First-principles data

When WOCl4* + AlH3* → AlH3Cl* + WOCl3* on W(110) is calculated with r²SCAN+rVV10//rev-vdW-DF2 (remark: this method puts whole depositions too far uphill), the reaction energy (each species adsorbed separately) is -1.25 eV. When CH3C(C)O* + O* -> CH2C(C)O* + OH* on Mo (110) is calculated with r²SCAN+rVV10//rev-vdW-DF2 (remark: not checked against measurements), the reaction energy (each species adsorbed separately) is 0.85 eV.